Computed values

clean Cu(111), reaction Hf(MeCp)2Me2 → Hf(MeCp)Me2* + MeCp* (Hf(MeCp)2Me2 = dimethylbis(methylcyclopentadienyl)hafnium), 1.48 nm² cell
functional: r2SCAN+rVV10
remark: this method missed its lab check on barriers; the saddle may be that of another motion
activation barrier (from the adsorbed state): 1.27 eV
transition-state energy (relative to the separated reactants): 0.12 eV

Si0.5Ge0.5(100) with Si–Ge dimers each carrying OH on the Si and H on the Ge, the OH alternating sides along the row, reaction Ge-H* + RuO4 → Ge-(RuO4·H)*, 1.22 nm² cell, gas at 10 Pa
functional: transition-state theory on optB88-vdW//r2SCAN+rVV10
remark: r2SCAN+rVV10 missed its lab check on sticking probabilities; a lower, reacted state exists; an electron probably moves on adsorption; its electronic state is in doubt; one random arrangement of the alloy
Arrhenius activation energy of the reaction from the adsorbed state (250 °C): 0.08 eV
log10 of the rate constant of the reaction from the adsorbed state in s⁻¹ (250 °C): 11.3

OH-terminated amorphous SiO2 (4.1 OH nm⁻²), reaction [C8H18O3P]* + Mo(CO)6 → [C8H18O3P]Mo(CO)5* + CO at a full inhibitor layer of octylphosphonic acid (bound by OctPO3H2 + OH* → PC8H18O3* + H2O; 4.1 per nm²), 1.45 nm² cell
functional: ωB97M-V//r2SCAN+rVV10
remark: not checked against measurements; one patch of a glass that a learned potential made; the slab has a lower form
reaction energy (from the separated reactants to the adsorbed products): 2.42 eV
reaction energy (from the separated reactants to the separated products): 2.10 eV

β-Si3N4(0001) with 6.0 OH/nm² and 6.0 NH/nm², reaction O-[C4H12NSi]* + MoCl5 → O-MoCl4* + [C4H12NSi]Cl at a full inhibitor layer of bis(dimethylamino)dimethylsilane (bound by SiMe2(NMe2)2 + H* → SiC4H12N* + C2H7N; 2.0 per nm²), 1.50 nm² cell
functional: r2SCAN+rVV10
remark: not checked against measurements; the slab has a lower form
reaction energy (from the separated reactants to the adsorbed products): 0.23 eV

amorphous MoO3 with 4.1 OH per nm² (a model of molybdenum's native oxide), reaction C4H12NSi* + H2O → C4H13NOSi + H* at a full inhibitor layer of bis(dimethylamino)dimethylsilane (bound by SiMe2(NMe2)2 + H* → SiC4H12N* + C2H7N; 2.0 per nm²), 1.46 nm² cell, gas at 10 Pa
functional: transition-state theory on rev-vdW-DF2//r2SCAN+rVV10
remark: r2SCAN+rVV10 missed its lab check on layers' densities and losses; from a constrained structure, not a true saddle; one patch of a glass that a learned potential made; with estimated vibrations
log10 of the net rate per site in s⁻¹, ignoring competing reactions (150 °C): -2.6
log10 of the net rate per site in s⁻¹, ignoring competing reactions (250 °C): -0.8
log10 of the net rate per site in s⁻¹, ignoring competing reactions (350 °C): 0.4
log10 of the net rate per site in s⁻¹, ignoring competing reactions (450 °C): 1.3

clean Ru(0001), reaction [C8H20NSi]* + Hf(NMe2)4 → NMe2* + [C8H20NSi]Hf(NMe2)3* (Hf(NMe2)4 = tetrakis(dimethylamido)hafnium) at a full inhibitor layer of butyl(dimethylamino)dimethylsilane (bound by SiMe2(nBu)(NMe2) → SiC8H20N* + ½ H2; 1.9 per nm²), less one molecule per cell,, 1.57 nm² cell, gas at 10 Pa
functional: transition-state theory on rev-vdW-DF2//r2SCAN+rVV10
remark: not checked against measurements; from a constrained structure, not a true saddle; with estimated vibrations
log10 of the rate constant of the reaction from the adsorbed state in s⁻¹ (250 °C): -11.0

clean TiN (100) facet, Mo(CO)6 adsorbed on a full inhibitor layer of N,N-dimethylaniline (bound by PhNMe2 → C8H10N* + ½ H2; 2.2 per nm²), 1.78 nm² cell
functional: transition-state theory on r2SCAN+rVV10
remark: not checked against measurements; with estimated vibrations
Arrhenius activation energy of molecular desorption (250 °C): 0.40 eV
log10 of the prefactor of molecular desorption in s⁻¹ (250 °C): 16.4
log10 of the rate constant of molecular desorption in s⁻¹ (150 °C): 11.7
log10 of the rate constant of molecular desorption in s⁻¹ (250 °C): 12.6

Si(100)-(2×1):Cl with one Cl per dimer atom, reaction Cl* + HfCp(NMe2)3 → NMe2* + Hf(C5H5)Cl(NMe2)2 (HfCp(NMe2)3 = (cyclopentadienyl)tris(dimethylamido)hafnium), 1.18 nm² cell, gas at 10 Pa
functional: transition-state theory on r2SCAN+rVV10
remark: this method missed its lab check on sticking probabilities; a lower path may exist; an electron probably moves on adsorption
log10 of the net rate per site in s⁻¹, ignoring competing reactions (150 °C): -13.4
log10 of the net rate per site in s⁻¹, ignoring competing reactions (250 °C): -11.6
log10 of the net rate per site in s⁻¹, ignoring competing reactions (350 °C): -10.4
log10 of the net rate per site in s⁻¹, ignoring competing reactions (450 °C): -9.7